{"compound": "gas-phase reaction SiH3(OtBu) → SiH2 + tBuOH", "method": "transition-state theory on PBE0-D3(BJ)", "remark": "not checked against measurements; the saddle lies below the separated products", "log10 k∞ (s⁻¹) at 200 °C": -20.1, "log10 k∞ (s⁻¹) at 300 °C": -14.2, "log10 k∞ (s⁻¹) at 400 °C": -10.0}
{"compound": "the gas-phase reaction SiCl3(OiPr) → SiHCl3 + Me2CO", "method": "transition-state theory on ωB97M(2)//PBE0-D3(BJ)", "remark": "not checked against measurements", "log10 k∞ (s⁻¹) at 200 °C": -19.7, "log10 k∞ (s⁻¹) at 300 °C": -14.0, "log10 k∞ (s⁻¹) at 400 °C": -9.9}
{"compound": "gas-phase reaction SbH2(nPr) → SbH + C3H8", "method": "transition-state theory on CCSD(T)//PBE0-D3(BJ)", "remark": "not checked against measurements; the products need a change of spin", "log10 k∞ (s⁻¹) at 200 °C": -6.4, "log10 k∞ (s⁻¹) at 300 °C": -2.9, "log10 k∞ (s⁻¹) at 400 °C": -0.4}
{"compound": "gas-phase reaction HfCl3(NHEt) → HfCl3(NH2) + C2H4", "method": "transition-state theory on ωB97M-V//PBE0-D3(BJ)", "remark": "not checked against measurements", "log10 k∞ (s⁻¹) at 200 °C": -21.2, "log10 k∞ (s⁻¹) at 300 °C": -15.0, "log10 k∞ (s⁻¹) at 400 °C": -10.7}
{"compound": "gas-phase reaction Ge(OiPr)2 → Ge(OH)(OiPr) + propene", "method": "transition-state theory on CCSD(T)//PBE0-D3(BJ)", "remark": "not checked against measurements", "log10 k∞ (s⁻¹) at 200 °C": -15.1, "log10 k∞ (s⁻¹) at 300 °C": -10.1, "log10 k∞ (s⁻¹) at 400 °C": -6.5}
{"compound": "gas-phase reaction BMe2(NEtMe) → BMe2(NHMe) + C2H4", "method": "transition-state theory on CCSD(T)//PBE0-D3(BJ)", "remark": "not checked against measurements", "log10 k∞ (s⁻¹) at 200 °C": -25.0, "log10 k∞ (s⁻¹) at 300 °C": -18.2, "log10 k∞ (s⁻¹) at 400 °C": -13.5}
{"compound": "gas-phase reaction HfCl3(StBu) → HfCl3(SH) + Me2C=CH2", "method": "transition-state theory on PBE0-D3(BJ)", "remark": "not checked against measurements", "log10 k∞ (s⁻¹) at 200 °C": -3.5, "log10 k∞ (s⁻¹) at 300 °C": -0.4, "log10 k∞ (s⁻¹) at 400 °C": 1.8}
{"compound": "gas-phase reaction MoEt5 → MoHEt4 + C2H4", "method": "transition-state theory on PBE0-D3(BJ)", "remark": "not checked against measurements", "log10 k∞ (s⁻¹) at 200 °C": 0.9, "log10 k∞ (s⁻¹) at 300 °C": 3.0, "log10 k∞ (s⁻¹) at 400 °C": 4.6}
{"compound": "gas-phase reaction GeEt4 → GeHEt3 + C2H4", "method": "transition-state theory on ωB97M(2)//PBE0-D3(BJ)", "remark": "not checked against measurements", "log10 k∞ (s⁻¹) at 200 °C": -28.4, "log10 k∞ (s⁻¹) at 300 °C": -20.9, "log10 k∞ (s⁻¹) at 400 °C": -15.6}
{"compound": "gas-phase reaction InH2(NMe2) → InH3 + MeN=CH2", "method": "transition-state theory on r2SCAN-D4//PBE0-D3(BJ)", "remark": "not checked against measurements", "log10 k∞ (s⁻¹) at 200 °C": -1.0, "log10 k∞ (s⁻¹) at 300 °C": 1.5, "log10 k∞ (s⁻¹) at 400 °C": 3.3}
{"compound": "gas-phase reaction WEt5 → WHEt4 + C2H4", "method": "transition-state theory on ωB97M(2)//PBE0-D3(BJ)", "remark": "not checked against measurements", "log10 k∞ (s⁻¹) at 200 °C": 2.6, "log10 k∞ (s⁻¹) at 300 °C": 4.4, "log10 k∞ (s⁻¹) at 400 °C": 5.7}
{"compound": "gas-phase reaction SnCl3(OiPr) → SnHCl3 + Me2CO", "method": "transition-state theory on r2SCAN-D4//PBE0-D3(BJ)", "remark": "not checked against measurements", "log10 k∞ (s⁻¹) at 200 °C": -5.8, "log10 k∞ (s⁻¹) at 300 °C": -2.5, "log10 k∞ (s⁻¹) at 400 °C": -0.1}
{"compound": "gas-phase reaction GeMe3(OiPr) → GeMe3(OH) + propene", "method": "transition-state theory on CCSD(T)//PBE0-D3(BJ)", "remark": "not checked against measurements", "log10 k∞ (s⁻¹) at 200 °C": -15.5, "log10 k∞ (s⁻¹) at 300 °C": -10.4, "log10 k∞ (s⁻¹) at 400 °C": -6.8}
{"compound": "gas-phase reaction Hf(NMe2)3(StBu) → Hf(NMe2)3(SH) + Me2C=CH2", "method": "transition-state theory on ωB97M-V//PBE0-D3(BJ)", "remark": "not checked against measurements", "log10 k∞ (s⁻¹) at 200 °C": -10.4, "log10 k∞ (s⁻¹) at 300 °C": -6.1, "log10 k∞ (s⁻¹) at 400 °C": -3.0}
{"compound": "gas-phase reaction GeH3Me → GeH2 + CH4", "method": "transition-state theory on r2SCAN-D4//PBE0-D3(BJ)", "remark": "not checked against measurements", "log10 k∞ (s⁻¹) at 200 °C": -12.1, "log10 k∞ (s⁻¹) at 300 °C": -7.5, "log10 k∞ (s⁻¹) at 400 °C": -4.3}
{"compound": "gas-phase reaction ZnH(OiPr) → ZnH2 + Me2CO", "method": "transition-state theory on ωB97M(2)//PBE0-D3(BJ)", "remark": "not checked against measurements", "log10 k∞ (s⁻¹) at 200 °C": -1.9, "log10 k∞ (s⁻¹) at 300 °C": 0.8, "log10 k∞ (s⁻¹) at 400 °C": 2.7}